compound, space group, method, G_Hill [GPa], modulus of elasticity (Hill average) [GPa], maximum zone-centre vibrational frequency of the computational cell [cm^-1], formation energy referenced to the Pm-3m phases of CeHg and SrHg [meV atom⁻¹], ν_VRH, longitudinal sound velocity vl (polycrystalline) [km/s]
Sr-Ce-Hg compound SrCe3Hg4, Im-3m, PET-OMat-S (machine-learned potential), 16.09, 43.79, 110.9, 14.64, 0.361, 2.850